First-principles data

[r2SCAN+U] Ca3Mn3(AsO4)4 (#14): effective mass m_n* for electrons 16° away from the c axis = 0.52 m₀, electron effective mass perpendicular to that direction = 0.47 m₀
[r2SCAN meta-GGA] SrMgAu2Zn (#119): bulk modulus K = 64 GPa